First-principles data

Formula; Symmetry; Method; Wavenumber of the lowest-lying optical phonon at the Brillouin zone centre (negative if imaginary) [cm^-1]
BaMnN3; Cmcm, no. 63; SevenNet-l3i5 (machine-learned potential); -141.9